First-principles data

compound; space group; system; theory; remark; E_vac − E_VBM [eV]
CsO3Br; R3m; (11-20) surface, 12.9 Å film; HISS+SOC; -; 7.95
orthorhombic BiF3 (100); Cmcm, No. 63; 9.5-Å-thick slab; DFT (PBEsol); -; 7.11
MgCdZnSe3; Imm2; (010) surface, 8.3 Å film; r2SCAN+D3(BJ); -; 6.09
Cs2CuAuI6; I4/mmm; (100) surface, 4.0 Å film; DFT (PBEsol); -; 5.09
tetragonal HfBa2O4 (001); I4/mmm, No. 139; 13.3-Å-thick slab; HSE06@PBE; -; 4.87
rhombohedral AcNaTe2 (11-20); R-3m, No. 166; 7.1-Å-thick slab; r2SCAN meta-GGA; -; 4.20
cubic AlCuCoTa (110); F-43m, No. 216; 4.2-Å-thick slab; HSE06 hybrid DFT; -; 4.74
monoclinic SnGeSe3; P2_1/c, No. 14; 2D form, 2L; DFT-LDA; -; 5.34
trigonal NaCsPH (11-20); P3m1, No. 156; 5.1-Å-thick slab; DFT (PBEsol); -; 1.88
CdHg2S3; Imm2; (100) surface, 4.1 Å film; DFT (PBEsol); -; 5.64
InAl2NP2; I-4m2; (100) surface, 5.6 Å film; HISS; -; 5.19
Mg2NiBr6; C2/m; sheet, 2 layers; r2SCAN+D3(BJ); -; 7.02
Sn2SSe; Pmc21; sheet, 3 layers; DFT-LDA; doubtful; 4.74
In3Ga2P5; I-4m2; (100) surface, 4.0 Å film; DFT-LDA; -; 5.51
trigonal Ga4NP2As (11-20); P3m1, No. 156; 3.7-Å-thick slab; HSE06 hybrid DFT; -; 6.17
TiS2I2; -; Cl dopant on a S site (site 1 of 2) in a sheet, site fraction 1/12; optPBE-vdW; doubtful; 5.70
triclinic LiC2HO2 (010); P-1, No. 2; 4.7-Å-thick slab; HSE06@PBE; -; 7.19
TlHCl2; P21/m; sheet, 1 layer; rVV10; -; 6.88
orthorhombic Sn2Se3 (010); Pnma, No. 62; 4.0-Å-thick slab; HSE03; -; 6.13
trigonal GaIn2NSb2 (11-20); P3m1, No. 156; 4.1-Å-thick slab; DFT (PBEsol); -; 5.09
SrHOBr; P63mc; (11-20) surface, 10.4 Å film; HSE06 hybrid DFT; -; 6.97
trigonal La2UO6 (11-20); P-3m1, No. 164; 5.9-Å-thick slab; DFT (PBEsol); -; 5.47
RbIF; -; thin (101)-oriented layer, about 8 Å thick, orientation given in the ordered crystal's axes, with potassium in place of the outermost rubidium; HSE06 hybrid DFT; -; 5.36
rhombohedral AlYCO (11-20); R-3m, No. 166; 8.6-Å-thick slab; r2SCAN+D3(BJ)-ATM; -; 3.31